{"formula": "RhAuCuZn", "sg": "F-43m", "case": "neutral Au-on-Cu antisite, 32-atom cell, from the pure elements", "xc": "r2SCAN", "energy of formation [eV]": 0.70}